Within r²SCAN, Ca₃ScSi₈ (P4̄m2) is found to have a volumetric mass density of 2.73 g/cm^3, an energy relative to competing phases of 87 meV atom⁻¹, a cohesive energy E_c of 4.35 eV atom⁻¹ and a DOS(E_F) of 0.29 per eV per atom.
MgMo₂O₄ (Fd3̄m) (double counting: following, kelvin: 600) was studied in r2SCAN+DMFT at 600 K, paramagnetic, where its DMFT gap in the paramagnetic phase equals 0.0 eV.
Within HSE, BaSbTe₃ (P2₁2₁2₁) is found to have a formation energy of -0.90 eV atom⁻¹.
AcIr₂Al₅ (Immm) was studied in r2SCAN+rVV10, where its bulk modulus B equals 96 GPa.
Ca₃PbS₄ (R3̄m) was studied in DD-RSH-CAM with spin-orbit coupling, where its calculated bandgap equals 3.05 eV.
Within r²SCAN, BaHg₂Sn₂ (P4/nmm) is found to have a formation energy of -0.45 eV atom⁻¹.
Cs₂Mg₂Te₃ (C2/m) was studied in HSE, where its calculated minimum direct band gap equals 2.59 eV and its calculated band gap with SOC equals 2.44 eV.
Within r²SCAN, Ca2Ni2Cu (Immm) is found to have an E_p,mid/E_p,max of the three principal plasma energies of 0.91, a solar absorptivity of a planar surface of 44 %, a light transmittance τ_v of a layer of thickness 10 nm under daylight illumination of 31 %, a −ε′/ε″ (633 nm) of 0.10, a reflectance at 633 nm of 51 % and a reflectivity difference ΔR between polarisations at λ = 633 nm of 19 points.
Y₅CdTe₄ (I4/m) was studied in r2SCAN+rVV10, where its calculated bandgap equals 0.00 eV.
Within G0W0 with the Bethe-Salpeter equation (from r2SCAN), LiTl₃Mo₂O₈ (P6₃mc) is found to have a calculated optical bandgap at the G0W0/BSE level of 4.51 eV, a lowest G₀W₀-BSE excitation energy at Q = 0 of 4.60 eV and a calculated exciton binding energy E_b accounted for in the optical band gap of 1.27 eV.
Nd₃AuO (Cmcm) was studied in Boltzmann equation in r2SCAN, where its fractional contribution of intermode tunnelling to κ_ph at T = 300 K from the phonon Boltzmann equation in r2SCAN equals 6.95 % and its mean relative spectral width of the phonon modes at 300 K from Boltzmann transport theory at the r²SCAN level equals 2.65 %.
Within r2SCAN+U+rVV10, ordered Sr₀.₂₅Ca₀.₇₅VO₃ (Pm) is found to have a formation energy of -2.95 eV atom⁻¹.
Within anisotropic Eliashberg theory in r2SCAN, Y₅AsS₄ (Immm) is found to have a superconducting transition temperature from anisotropic Eliashberg theory with the r2SCAN functional of 2.3 K.
NdBi₃S₆ (P2₁/m) was studied in r2SCAN+rVV10, where its phonon thermal conductivity κ_ph in the direction where it is highest, from the Boltzmann equation with r2SCAN at 300 K equals 2.74 W/(m·K).
CdCr₂Te₄(110) (Fd3̄m) was studied in r²SCAN (remark: may be polar), where its surface energy equals 0.54 J/m².
Within r2SCAN+U, ErCrO4 (I41/amd) is found to have a volumetric mass density of 6.12 g/cm^3 and an energy relative to competing phases of -11 meV atom⁻¹.